{"formula": "[HfCl2(H2O)5]2+ (solvent: water)", "case": "distorted pentagonal bipyramidal, singlet", "xc": "ωB97M-V/SMD//B3LYP-D4 with no outer waters", "Hf–Cl Wiberg bond index (min)": 0.81, "max Wiberg BO for Hf–Cl bonds": 0.91, "lowest Wiberg index between hafnium and an aqua ligand": 0.36, "largest Wiberg index between hafnium and any aqua ligand": 0.45}
{"formula": "[HfCl3(OH)(H2O)2](aq)", "case": "octahedral, singlet", "xc": "ωB97M-V/SMD//B3LYP-D4 with no outer waters", "Hf–Cl Wiberg bond index (min)": 0.74, "max Wiberg BO for Hf–Cl bonds": 0.83, "Hf–OH Wiberg bond index": 1.09, "lowest Wiberg index between hafnium and an aqua ligand": 0.32, "largest Wiberg index between hafnium and any aqua ligand": 0.34}